{"formula": "amorphous 4:1:1 indium-gallium-zinc oxide", "case": "Ga atom (with a share of the trapped electrons; neighbours O at 1.87, 1.88 and 1.96 Å; nearest metal Zn at 2.49 Å; 1.74 Å from the defect) at an O vacancy (charge 0; the missing O was bonded to 2 In, 1 Ga and 1 Zn; nearest metals Zn at 1.7 Å, Ga at 1.7 Å, In at 2.4 Å, In at 2.4 Å and Ga at 3.3 Å)", "xc": "HSE06 on r²SCAN geometries", "remark": "such values missed their lab check; a learned potential made the glass", "⁷¹Ga quadrupolar coupling constant C_Q [MHz]": 22.9, "quadrupolar asymmetry": 0.51}
{"formula": "alpha-aluminum oxide", "case": "Ge_Al–Zr_Al, charge +1, spin 1/2, about C3 symmetry, nucleus: O with 2 Al at 1.82 to 1.83 Å and 1 Zr at 2.08 Å, 2.34 Å from the atom with the most spin, mean of 3 alike", "xc": "r²SCAN on HSE06 geometries", "remark": "this charge is never the stable one; in a test radical the isotropic part was over 25% off the all-electron value", "isotropic ¹⁷O hyperfine constant A_iso [MHz]": -77.9, "axial component of the ¹⁷O hyperfine tensor, (A∥ − A_iso)/2 [MHz]": -19.9}
{"formula": "amorphous In-Ga oxide (In:Ga = 1:5)", "case": "O atom (bonded to 3 Ga; 2.94 Å from the defect) at an O vacancy (charge 0; the missing O was bonded to 3 Ga; nearest metals Ga at 1.4 Å, Ga at 1.6 Å, Ga at 2.8 Å, Ga at 3.2 Å and Ga at 3.4 Å)", "xc": "r²SCAN", "remark": "not checked against measurements; a learned potential made the glass; with the core hole its sign may differ", "O 1s binding energy shift in the initial-state approximation, relative to the O mean in the pristine film [eV]": 0.54, "ΔE_B(O 1s, initial state) with respect to the same site in the defect-free cell [eV]": 0.04}
{"formula": "ordered Hf0.5Zr0.5O2", "sg": "Pc", "case": "Ta_Hf–H_i, ordered alloy, ground-state structure in each charge state", "xc": "HSE06", "remark": "the supercell may bias an open shell's anisotropy; a charge isn't stable at this strain; not checked against measurements", "(-1/-2) charge transition level above the VBM at +2% biaxial strain in the (001) plane [eV]": 4.783}
{"formula": "N_O centre near the interface of Al2O3-capped GaN(0001)", "case": "interface 2, GaN (000-1) (N face)/amorphous Al2O3, d = 4.6 Å into the Al2O3, site bonded to 3 Al atoms", "xc": "HSE06", "remark": "one site in one model; this method missed its lab check", "A_iso(14N) of the atom with the highest spin population, q = +1 [MHz]": 20.4}
{"formula": "gaseous PMe2", "case": "name: dimethylphosphorus", "xc": "binary-encounter-Bethe (BEB) theory on G0W0 levels//ωB97X-D3(BJ)", "remark": "this method missed its lab check", "peak total electron-impact ionisation cross-section [Å²]": 10.5}
{"formula": "gas-phase ion-pair formation e⁻ + Mn(OH)(acac) → Mn(OH)⁺ + acac⁻ + e⁻", "case": "acac: acetylacetonato", "xc": "PBE0-D3(BJ)//ωB97X-D3(BJ)", "remark": "not checked against measurements", "thermochemical threshold at 0 K [eV]": 9.13}
{"formula": "clean monoclinic ZrO2(-111)", "case": "ordered monolayer of the thiol C11H25NS (R-SH → RS* + H*, R = 11-aminoundecyl, H* on a surface anion), surface density 2.25 molecules per nm², 1 in each cell", "xc": "rev-vdW-DF2", "remark": "this kind of calculation missed its lab check", "z_max(molecules) − z_max(uncoated surface), excluding H atoms [angstrom]": 7.0}
{"formula": "face-centered cubic platinum", "case": "Zn_Pt–v_Pt, in the lowest-lying minimum on its diffusion path", "xc": "RPBE", "remark": "a rival form or path lies close; the same calculation in PBEsol missed its lab check", "lowest principal elastic dipole moment (positive sign: defect expands the lattice) [eV]": -12.5, "middle principal value of the elastic dipole tensor P_ij (positive = expands the crystal) [eV]": -12.2, "largest eigenvalue of the defect force-dipole tensor (positive when the defect expands the lattice) [eV]": -12.2}
{"formula": "CuAu-ordered Ga0.5Al0.5As", "sg": "P-4m2", "case": "Co_Ga defect, alloy with ordered site occupancies", "xc": "HSE06", "remark": "this method missed its lab check", "max. stable charge state q [e]": 0.00, "lower end of the stable charge-state range [e]": -1}
{"formula": "amorphous 1:1:2 indium-gallium-zinc oxide", "case": "O atom (bonded to 1 In, 1 Ga and 1 Zn at 1.81 to 2.15 Å), quenched sample no. 7, free of defects", "xc": "HSE06 on r²SCAN geometries", "remark": "such values missed their lab check; a learned potential made the glass", "¹⁷O quadrupole coupling constant (C_Q) [MHz]": 4.62}
{"formula": "elementary step Al(C2H5)Cl* + * → AlCl* + C2H5* on Al-terminated NiAl(100)", "xc": "RPBE//rev-vdW-DF2", "intrinsic activation energy of the surface step, from the adsorbed reactant [eV]": 0.47}
{"formula": "non-crystalline In-Ga oxide of metal composition In:Ga = 1:2", "case": "In atom (bonded to 6 O; 3.79 Å from the defect) at interstitial H (charge -1; as H on metal; nearest metals In at 1.9 Å, In at 2.0 Å, Ga at 3.2 Å, Ga at 3.2 Å and In at 3.5 Å)", "xc": "r²SCAN", "remark": "such values missed their lab check, which had only other elements; a learned potential made the glass; usually not the lowest form at this charge; includes a lasting rearrangement of the glass", "¹¹⁵In NQCC (C_Q) [MHz]": -245, "quadrupolar asymmetry": 0.26}
{"formula": "rhombohedral LAO", "case": "Ca_La–Hf_Al, lowest-energy configuration for each charge state", "xc": "DD-r²SCAN", "remark": "rough, as the host's stress is far from linear; depends on the cell's size; not checked against measurements", "Ω_rel at q = 0 [Å^3]": 12.9, "dE_f/dε for biaxial strain in the (001) plane, tension positive, q = 0 [meV/%]": -119, "minimum ∂E_form/∂ε over orientations, uniaxial tension along [100] with lateral relaxation, charge state 0 [meV/%]": -59, "strain derivative of the defect formation energy for uniaxial stress along [100] (tensile strain positive), charge state 0, maximum over defect orientations [meV/%]": 5}
{"formula": "dissociation equilibrium [Bi(C5H7O2)(H2O)6]²⁺ ⇄ H⁺ + [Bi(C5H7O2)(OH)(H2O)2]⁺ + 3 H2O in aqueous medium", "case": "ligand, in any protonation state: acetylacetonate", "xc": "LC-ωPBE-D3(BJ)/SMD//B3LYP-D4 with no outer waters and a literature proton hydration energy", "remark": "the same calculation in ωB97M-V/SMD missed its lab check; the method's mean absolute error on like measurements is 4.1 log units", "acid ionization constant (pK_a) at 25 °C": -2.0}
{"formula": "rutile germania", "case": "Co_Ge defect, charge state -1", "xc": "r²SCAN", "average Bader charge of 6 O atoms 1.9 Å from the defect center [e]": -1.21, "average Bader charge of 2 Ge atoms 2.8 Å from the defect center [e]": 2.58, "average Bader charge of 4 O atoms 3.4 Å from the defect center [e]": -1.29, "average Bader charge of 3 Ge atoms 3.4 Å from the defect center [e]": 2.58}
{"formula": "a single Bi adatom on bare Si(100), with buckled dimers (p(2×2))", "case": "unreacted with the surface", "xc": "PBEsol", "remark": "the same calculation in r2SCAN+rVV10 missed its lab check", "energy gain on adsorption of an isolated atom, E(slab) + E(free atom) − E(adatom/slab) [eV]": 2.88}
{"formula": "[Mg(C2H7O7P2)(H2O)4]+ (solvent: water)", "case": "octahedral, singlet, ligand bound by 2 phosphoryl O, protonated at alcohol O and phosphoryl O ×3; ligand, in any protonation state: 1-hydroxyethane-1,1-diphosphonate", "xc": "ωB97M-V/SMD//B3LYP-D4 with no outer waters", "energy of the highest occupied molecular orbital [eV]": -10.214, "orbital energy of the possibly diffuse LUMO [eV]": 0.420, "continuum solvation energy [kJ mol⁻¹]": -366.0, "total dipole moment (COM origin) [D]": 17.67}
{"formula": "non-crystalline In-Zn oxide of metal composition In:Zn = 2:1", "case": "O atom (bonded to 1 In and 2 Zn; 2.97 Å from the defect) at interstitial H (charge -1; as H on metal; nearest metals In at 1.8 Å, In at 1.9 Å, Zn at 2.9 Å, In at 3.0 Å and In at 3.2 Å)", "xc": "r²SCAN", "remark": "not checked against measurements; a learned potential made the glass; usually not the lowest form at this charge; without the cell's charged background, about 0.2 eV higher per unit of positive charge; with the core hole its sign may differ", "O 1s binding energy shift in the initial-state approximation, relative to the O mean in the pristine film [eV]": -0.27, "ΔE_B(O 1s, initial state) with respect to the same site in the defect-free cell [eV]": 0.03}
{"formula": "non-crystalline In-Zn oxide of metal composition In:Zn = 1:5", "case": "O atom (bonded to 2 In and 2 Zn; 3.22 Å from the defect) at an O vacancy with one H 2.6 Å away (charge +1; as H on metal; the missing O was bonded to 1 In and 3 Zn; the metals nearest to the vacant site are Zn at 2.4 Å, Zn at 2.6 Å, Zn at 2.7 Å, In at 2.9 Å and Zn at 3.1 Å)", "xc": "r²SCAN", "remark": "not checked against measurements; a learned potential made the glass; includes a lasting rearrangement of the glass; without the cell's charged background, about 0.2 eV higher per unit of positive charge; with the core hole its sign may differ", "O 1s binding energy shift in the initial-state approximation, relative to the O mean in the pristine film [eV]": 0.20, "ΔE_B(O 1s, initial state) with respect to the same site in the defect-free cell [eV]": 0.16}
{"formula": "dissociation of adsorbed CoH(PF3)4 into Co(PF3)4* and H* on Si-terminated CoSi2(111) bearing 4.0 CH3 per nm²", "case": "slab cell with a surface area of 1.49 nm²", "xc": "harmonic transition-state theory on optB88-vdW//rev-vdW-DF2", "remark": "the same calculation in rev-vdW-DF2 missed its lab check on clean surfaces' barriers; the saddle has no imaginary mode on a rigid slab; may be too fast, as any rise to the separated fragments isn't counted", "log10 of the forward rate constant in s⁻¹ at 200 °C": 10.1, "log10 of the forward rate constant in s⁻¹ at 300 °C": 10.5, "log10 of the forward rate constant in s⁻¹ at 400 °C": 10.8, "log10 of the reactive sticking probability at 300 °C, assuming no blocking by the layer": -0.4}
{"formula": "hydrogenated amorphous carbon (a-C:H) with 36% H", "xc": "HSE06 on r²SCAN+rVV10 cells", "remark": "the glass is a bond-switching model", "calculated electronic gap with band tails included [eV]": 3.15}
{"formula": "S-substituted 4H-SiC (P63mc, 6.25% of Si atoms replaced, dopant density 3.0×10²¹ cm⁻³)", "case": "ordered array of neutral impurities on quasi-cubic (k) sites, 4 nearest-neighbor C, pure host's r2SCAN lattice, local symmetry C_1h, spin-orbit coupling neglected", "xc": "LAK on r²SCAN geometries", "remark": "not checked against measurements", "ΔE_V on doping (host-core aligned) [eV]": 0.036, "band-unfolding weight of the VBM state [%]": 84, "S contribution to the valence band maximum [%]": 4.8, "energy shift of the bottom of the conduction band on doping, with the cores of the host atoms lined up [eV]": -0.067, "band-unfolding weight of the CBM state [%]": 87, "S contribution to the conduction band minimum [%]": 11}
{"formula": "amorphous phase of InGaZnO4", "case": "reaction In-O + HF → In-F + H-O of one molecule with one In-O bond, for one 2.12 Å bond chosen for a low-energy transition state, attacked In bonded to 6 O, leaving O bonded to 1 Zn and 2 In at 116° and 138° to that bond", "xc": "rev-vdW-DF2 on r²SCAN+rVV10 geometries", "remark": "the same calculation in r2SCAN+rVV10 missed its lab check on reaction energies; a learned potential made the glass; other bonds change too; the search is unsure in glasses with a metal; the molecule falls apart with no barrier; the attacked bond doesn't fully break", "ΔE_rxn (vs. free molecule + empty glass, negative = favourable) [eV]": -0.72}
{"formula": "hydroxylated wurtzite ZnO(10-10), with 3.0 terminal OH, 3.0 bridging OH and 3.0 H2O per nm²", "case": "etch step *Zn + *OH + HI(g) → *Zn-I + H2O(g) (HI turning OH into H2O), A_cell = 1.34 nm²", "xc": "RPBE//r²SCAN+rVV10", "remark": "not checked against measurements", "binding energy of the reactant to the surface (negative if bound) [eV]": 0.24, "reaction energy ΔE_r (free reactants → free products) [eV]": -0.91, "final-state energy relative to the separated reactants (products still adsorbed) [eV]": -0.41, "E_des of the gaseous product [eV]": -0.50}
{"formula": "amorphous phase of MgSiO3", "case": "one Kr atom, at rest in the lowest-energy site of one cell, centered 2.69 Å from the nearest atom of the pristine glass, shortest contact Kr–O 2.85 Å", "xc": "r²SCAN+rVV10", "remark": "a learned potential made the glass; bonds of the glass change; counted from a lower form of the glass", "highest harmonic eigenfrequency of the guest with the glass immobilised [cm⁻¹]": 120, "2nd highest harmonic frequency of the guest (host atoms fixed) [cm⁻¹]": 70, "harmonic wavenumber ν̃ of the 3rd highest guest mode in a rigid glass matrix [cm⁻¹]": 30}
{"formula": "the reaction Si2H6* + Cl* → SiH3SiH2* + HCl* on Si-terminated tetragonal MoSi2(112) precovered with 4.8 Cl per nm²", "case": "1.24 nm² cell", "xc": "optB88-vdW//rev-vdW-DF2", "remark": "not checked against measurements; the surface itself rearranges; the layer rearranges into a higher form than its reference, and a lower one may exist", "energy change of the surface reaction, each species adsorbed on its own [eV]": 0.60}
{"formula": "amorphous Si42C10O64 cell representing H-free SiOC with 9 at.% C", "case": "reaction Si-O + H2S → Si-SH + H-O of one molecule with one Si-O bond, one typical bond, r = 1.66 Å, θ(Si–O–Si) = 129°, nearest neighbors of attacked Si: 3 O and 1 C, of leaving O: 2 Si", "xc": "PBE0-D3(BJ) on r²SCAN+rVV10 geometries", "remark": "the same calculation in r2SCAN+rVV10 missed its lab check on reaction energies; the glass is a bond-switching model; other bonds change too", "ΔE_rxn (vs. free molecule + empty glass, negative = favourable) [eV]": 1.62}
{"formula": "tin(IV) sulfide (SnS2)", "sg": "P-3m1", "case": "1T, tension along [2-1-10], other stresses relaxed", "xc": "r²SCAN+rVV10", "E_strain at tensile strain ε = 1% [meV atom⁻¹]": 0.9, "E_strain at tensile strain ε = 2.5% [meV atom⁻¹]": 5.1, "E_strain at tensile strain ε = 5% [meV atom⁻¹]": 19.1, "E_strain at tensile strain ε = 7.5% [meV atom⁻¹]": 39.7, "E_strain at tensile strain ε = 10% [meV atom⁻¹]": 65.5, "E_strain at tensile strain ε = 12.5% [meV atom⁻¹]": 95.2}
{"formula": "ordered AlSb0.125As0.875", "sg": "F-43m", "case": "Hf_Al defect, ordered alloy, 16e Wyckoff site, 4-fold As coordination, average bond length 2.48 Å", "xc": "DD-RSH-CAM", "remark": "spin-orbit coupling matters here, and is left out; less sure for a partly filled d or f shell; this method missed its lab check", "(+/0) thermodynamic transition level above the valence band edge [eV]": 1.45, "donor ionization energy (+/0) [eV]": 0.33}
{"formula": "zinc blende Al0.75Sc0.25N co-doped with 4.17% Mg and 4.17% Hf on the cation sites", "case": "zero stress, one Al32Sc12Hf2Mg2N48 special quasirandom structure (SQS)", "xc": "HSE06 on r²SCAN+rVV10 geometries", "remark": "not checked against measurements", "energy difference from the wurtzite phase, E − E_wurtzite [meV per formula unit]": 119.7}
{"formula": "bare (111)-oriented rhodium surface", "case": "Cl atom (bonded to W, and to Rh of the surface) of intact adsorbed WOCl4, surface coverage 1.01 nm⁻²", "xc": "PBEsol ΔSCF on r²SCAN+rVV10 geometries", "remark": "its lab check passed, but had no case like this; partly dissociated, with a bond stretched by over 18%; at best metastable, as a reacted form is lower", "Cl 2p3/2 core-level binding energy relative to E_F (calibrated against one experimental peak) [eV]": 198.97}